Simulation summary

Q: What does GGA-PBEsol give for H4NF (space group P63mc, no. 186)?
A: The electron band mass is 0.63 m0.

Task: estimate the GGA-PBEsol result for Ba3Si6N2O12 (space group P-3) (-1% uniaxial strain along [1-100]).
Answer: electron band mass 0.47 m0

Q: What does GGA-PBE give for HfSnGeSi3N8 (space group Pm) (at 4.5 GPa)?
A: The electron band mass is 0.42 m0.

Q: What does GGA-PBEsol give for LiCaPbNbO6 (space group F-43m, no. 216)?
A: The electron band mass is 0.30 m0.

Q: What does GGA-PBEsol give for SiGe (space group R3m)?
A: The electron band mass is 0.26 m0.

Task: estimate the mBJ result for ordered SnS0.5Te0.25Se0.25 (space group Pm, no. 6) (+2.4% biaxial strain parallel to (001)) (remark: doubtful).
Answer: electron band mass 0.37 m0

Q: What does SCAN give for NaReS4 (space group I41/amd, no. 141)?
A: The electron band mass is 0.65 m0.

Q: What does GGA-PBEsol give for ordered SrHf0.5Zr0.5O3 (space group Pmma, no. 51)?
A: The electron band mass is 0.60 m0.

Q: What does rVV10 give for 2H-tungsten(IV) sulfide (+3% biaxial strain parallel to (0001))?
A: The electron band mass is 0.44 m0.

Q: What does rSCAN give for KMgSb (space group P4/nmm, no. 129) (under biaxial strain of -4.5% in the (001) plane, other dimensions fixed)?
A: The electron band mass is 0.35 m0.

Task: estimate the r²SCAN result for Zn5S2Te3 (space group R3m).
Answer: electron band mass 0.17 m0

Q: What does LDA give for ScB7N8 (space group Cm, no. 8) (+1% uniaxial deformation along [010]) (remark: doubtful)?
A: The electron band mass is 3.77 m0.